Simulation summary

formula & space group & case & theory & remark & result \\
\hline
WSi2 & I4/mmm & interstitial Si & RPBE + transition-state theory with r2SCAN vibrations & the same calculation in r2SCAN missed its lab check on diffusion in compounds & log10 of the defect diffusivity in the basal plane in cm²/s at 300 °C -5.7 \\
the Pd adatom on Si-terminated MnP-type PdSi(100) & - & ideal cut & RPBE + transition-state theory with r2SCAN vibrations & the same calculation in r2SCAN missed its lab check on pure metals' adatoms; its lowest form is Pd on Si's site plus Si adatom; a lower form of the defect may exist; may not be converged with the cell's size; another, rearranged cut of this plane is lower; this ideal face wouldn't be stable in equilibrium & log10 of the defect diffusivity along [010] in cm²/s at 300 °C -7.2; log10 [δ_sD_s (cm³/s)] along [010], 100 °C, stoichiometric compound -22.6; log10 [δ_sD_s (cm³/s)] along [010], 300 °C, stoichiometric compound -19.0; log10 [δ_sD_s (cm³/s)] along [010], 400 °C, stoichiometric compound -18.0 \\